{"compound": "monoclinic Sb2SeTe2", "space_group": "Cm, No. 8", "system": "(010) face, 8.4 Å thin film", "method": "PBE", "ionization energy [eV]": 4.93}
{"compound": "trigonal Ga2NP", "space_group": "P3m1, No. 156", "system": "(11-20) face, 3.5 Å thin film", "method": "PBE", "ionization energy [eV]": 5.47}
{"compound": "trigonal Sc2Ge2S5", "space_group": "P-3m1, No. 164", "system": "two-dimensional (2D) nanosheet, 1 monolayer", "method": "r2SCAN+rVV10", "ionization energy [eV]": 6.19}
{"compound": "tetragonal bismuth tantalate", "space_group": "I41/amd, No. 141", "system": "(110) face, 5.3 Å thin film", "method": "PBE", "ionization energy [eV]": 7.43}
{"compound": "trigonal Li2SnN2", "space_group": "P-3m1, No. 164", "system": "(10-11) face, 7.5 Å thin film", "method": "HSE06@PBE", "ionization energy [eV]": 3.88}
{"compound": "rhombohedral ordered Sn0.5Ge0.25Si0.25", "space_group": "R3m, No. 160", "system": "(11-20) face, d_slab = 4.2 Å, hydrogen termination", "method": "r2SCAN", "ionization energy [eV]": 5.14}
{"compound": "rhombohedral K4ZnPAs", "space_group": "R3m, No. 160", "system": "(11-20) face, 14.1 Å thin film", "method": "PW91", "ionization energy [eV]": 2.37}
{"compound": "tetragonal ordered SrSe0.5S0.5", "space_group": "P4/mmm, No. 123", "system": "(110) face, 15.5 Å thin film", "method": "r2SCAN", "ionization energy [eV]": 4.76}
{"compound": "orthorhombic Na2MgCl4", "space_group": "Pbam, No. 55", "system": "(100) face, 10.3 Å thin film", "method": "PBEsol", "ionization energy [eV]": 6.76}
{"compound": "In2GaAs3", "space_group": "Imm2", "system": "(010) surface, 12.6 Å film", "method": "PBEsol", "ionization energy [eV]": 4.78}
{"compound": "ScIn3Te4", "system": "(100)-cut slab, with a thickness of about 8 Å", "method": "PBE", "ionization energy [eV]": 4.91}
{"compound": "vacancy-ordered double perovskite cesium tin(IV) chloride", "system": "(110) face, 14.6 Å thin film", "method": "PBEsol+D3(BJ)", "ionization energy [eV]": 6.87}
{"compound": "CdIn4As4S", "space_group": "R3m", "system": "(11-20) surface, 8.7 Å film", "method": "r2SCAN+D3(BJ)", "ionization energy [eV]": 5.29}
{"compound": "w-boron nitride", "space_group": "P63mc, No. 186", "system": "(11-20) face, 6.4 Å thin film", "method": "PBEsol", "ionization energy [eV]": 6.52}
{"compound": "wurtzite AlP", "space_group": "P63mc", "system": "(11-20) surface, 3.9 Å film", "method": "LDA", "ionization energy [eV]": 6.16}
{"compound": "reidite (zirconium silicate)", "space_group": "I41/a, No. 88", "system": "(001) face, 5.3 Å thin film", "method": "PBE", "ionization energy [eV]": 7.33}